r2SCAN+U predicts that Na3MnSiO7B [#11] has a Mn 3d orbital occupancy per atom of 4.8, a normalized first moment of the occupied Mn 3d projected density of states about the VBM of -3.74 eV, a Si 3p orbital occupancy per atom of 0.9, a normalized first moment of the occupied Si 3p projected density of states about the VBM of -3.93 eV, a B 2p orbital occupancy per atom of 1.1 and a normalized first moment of the occupied B 2p projected density of states about the VBM of -3.78 eV.

r2SCAN+U+rVV10 predicts that WTlCsBr6 [#163] has a Cs 5p orbital occupancy per atom of 6.0, a normalized first moment of the occupied Cs 5p projected density of states about the VBM of -7.39 eV, a Tl 6s orbital occupancy per atom of 2.0, a normalized first moment of the occupied Tl 6s projected density of states about the VBM of -3.79 eV, a Tl 6p orbital occupancy per atom of 0.8 and a W 5d orbital occupancy per atom of 4.3.

r2SCAN+rVV10 predicts that hydrogen silsesquioxane (H2Si2O3) [#148] has a H 1s orbital occupancy per atom of 1.1, a normalized first moment of the occupied H 1s projected density of states about the VBM of -1.88 eV, a Si 3p orbital occupancy per atom of 1.2, a normalized first moment of the occupied Si 3p projected density of states about the VBM of -3.67 eV, an O 2p orbital occupancy per atom of 5.2 and a normalized first moment of the occupied O 2p projected density of states about the VBM of -2.81 eV.

r2SCAN meta-GGA predicts that Sn6Rh4Ba [#121] has a Sn 5p orbital occupancy per atom of 2.6 and a normalized first moment of the occupied Sn 5p projected density of states about EF of -3.27 eV.

r2SCAN meta-GGA gives Zn7Ni5Zr [#44] a Zr 4d orbital occupancy per atom of 3.5, a normalized first moment of the occupied Zr 4d projected density of states about EF of -2.40 eV, a Ni 3d orbital occupancy per atom of 9.0, a normalized first moment of the occupied Ni 3d projected density of states about EF of -1.94 eV, a Zn 3d orbital occupancy per atom of 10 and a normalized first moment of the occupied Zn 3d projected density of states about EF of -7.49 eV.

r2SCAN meta-GGA gives LaMoB4 [Pbam] a B 2p orbital occupancy per atom of 2.4 and a normalized first moment of the occupied B 2p projected density of states about the VBM of -3.73 eV.

r2SCAN meta-GGA gives NbZr3C2N2 [#166] a Zr 4d orbital occupancy per atom of 2.5, a normalized first moment of the occupied Zr 4d projected density of states about EF of -4.26 eV, a Nb 4d orbital occupancy per atom of 3.8, a normalized first moment of the occupied Nb 4d projected density of states about EF of -4.20 eV, a C 2p orbital occupancy per atom of 3.3 and a normalized first moment of the occupied C 2p projected density of states about EF of -3.92 eV.

r2SCAN meta-GGA gives Zn3PdBa2 [#69] a Ba 5p orbital occupancy per atom of 6.0, a normalized first moment of the occupied Ba 5p projected density of states about EF of -13.92 eV, a Pd 4d orbital occupancy per atom of 9.7, a normalized first moment of the occupied Pd 4d projected density of states about EF of -2.75 eV, a Zn 3d orbital occupancy per atom of 10 and a normalized first moment of the occupied Zn 3d projected density of states about EF of -7.42 eV.

r2SCAN meta-GGA gives NbPrBa2O6 [#14] an O 2p orbital occupancy per atom of 5.0 and a normalized first moment of the occupied O 2p projected density of states about the VBM of -1.47 eV.

r2SCAN meta-GGA gives UCdNa4O6 [#12] a Cd 4d orbital occupancy per atom of 9.9, a normalized first moment of the occupied Cd 4d projected density of states about the VBM of -6.75 eV, a U 6d orbital occupancy per atom of 1.8, a normalized first moment of the occupied U 6d projected density of states about the VBM of -3.00 eV, a U 5f orbital occupancy per atom of 2.5 and a normalized first moment of the occupied U 5f projected density of states about the VBM of -1.63 eV.

r2SCAN+rVV10 predicts that InPt2Te3 [#164] has a Pt 5d orbital occupancy per atom of 8.8, a normalized first moment of the occupied Pt 5d projected density of states about EF of -4.13 eV, an In 5s orbital occupancy per atom of 1.6, a normalized first moment of the occupied In 5s projected density of states about EF of -4.97 eV, an In 5p orbital occupancy per atom of 1.6 and a Te 5s orbital occupancy per atom of 1.8.

r2SCAN meta-GGA predicts that Ca3Ag3Zn [C2/m] has an Ag 4d orbital occupancy per atom of 9.9, a normalized first moment of the occupied Ag 4d projected density of states about EF of -5.15 eV, a Zn 3d orbital occupancy per atom of 10 and a normalized first moment of the occupied Zn 3d projected density of states about EF of -7.55 eV.

r2SCAN meta-GGA gives Pt6PdNi2Ca3 [#166] a Ni 3d orbital occupancy per atom of 8.8, a normalized first moment of the occupied Ni 3d projected density of states about EF of -1.64 eV, a Pd 4d orbital occupancy per atom of 9.4, a normalized first moment of the occupied Pd 4d projected density of states about EF of -2.96 eV, a Pt 5d orbital occupancy per atom of 9.1 and a normalized first moment of the occupied Pt 5d projected density of states about EF of -3.41 eV.

r2SCAN meta-GGA gives AlMn8Zr3 [#156] a Zr 4d orbital occupancy per atom of 3.3, a normalized first moment of the occupied Zr 4d projected density of states about EF of -1.81 eV, a Mn 3d orbital occupancy per atom of 5.7, a normalized first moment of the occupied Mn 3d projected density of states about EF of -2.79 eV, an Al 3p orbital occupancy per atom of 2.7 and a normalized first moment of the occupied Al 3p projected density of states about EF of -2.91 eV.

r2SCAN+rVV10 gives Sr6P2NS [#14] a P 3p orbital occupancy per atom of 4.9, a normalized first moment of the occupied P 3p projected density of states about EF of -2.50 eV, a N 2p orbital occupancy per atom of 4.9, a normalized first moment of the occupied N 2p projected density of states about EF of -2.23 eV, a S 3p orbital occupancy per atom of 5.4 and a normalized first moment of the occupied S 3p projected density of states about EF of -4.19 eV.

r2SCAN+rVV10 predicts that C14H10MnN6Ni [#12] has a N 2p orbital occupancy per atom of 3.5, a normalized first moment of the occupied N 2p projected density of states about the VBM of -4.80 eV, a H 1s orbital occupancy per atom of 0.6 and a normalized first moment of the occupied H 1s projected density of states about the VBM of -6.82 eV.